r²SCAN predicts that an interface-adjacent O vacancy for o-Hf0.5Zr0.5O2(100) on a-SiO2 (0.4 Å into the orthorhombic Hf0.5Zr0.5O2 from interface 2, at a site bonded to 1 Hf + 1 Zr) (remark: one site in one model; the same calculation in HSE06 missed its lab check) has an ε(+2/0) − E_VBM (orthorhombic Hf0.5Zr0.5O2) of 3.79 eV.